Calculations on Nd$_2$AuZnSi$_2$ [P$\bar{6}$m2] (at a pressure of 6 GPa) with HSE03 (remark: doubtful: the run may have ended in a false, metastable or unconverged electronic or spin state) yield a volume of 21 A^3/atom.
Calculations on Sn$_6$O [P$\bar{3}$1m] with GFN1-xTB (tight binding) yield a volume of 18 A^3/atom.
With DFT (PBEsol), we obtain for Hf2Si [I4/mcm] (+2.4% biaxial strain in the (001) plane, other dimensions held) a softest optical mode frequency at q = 0 (negative if unstable) of 101.3 cm^-1.
With DFT (PBEsol), we obtain for YFe2Zn [R3m] (remark: without LO-TO splitting) a highest Γ-point phonon frequency of 319 cm^-1.